Simulation summary

Calculations on the (100) surface of orthorhombic PtSi (Pnma) (5.6 Å film) with revPBE (remark: doubtful: it includes the strain energy of another functional's geometry) yield a surface energy per unit area of 1.38 J m-2. With DFT-PBE, we obtain for a neutral aluminum vacancy defect in MoAl$_2$ intermetallic (P4/mmm, #123) (under +0.75% of biaxial strain in the (001) plane, 48-atom cell) an avg. 1NN radial relaxation around the defect (+ outward, − inward) of -0.026 Å and a maximum host-atom displacement Δr$_{max}$ of 0.032 Å. Calculations on the (100) surface of rhodium germanide (Pnma, #62) (11.4 Å film) with DFT-PBEsol yield a work function φ of 4.60 eV. In the lab, Sb2Se1.5Te1.5 (alloy) shows an optical gap of 0.09 eV (optical properties). Calculations on Sb4Se3Te3 (Cm) with r²SCAN+rVV10 (remark: doubtful: the gap is so narrow that the bands may be crossed or inverted) yield a computed E$_g$ of 0.11 eV.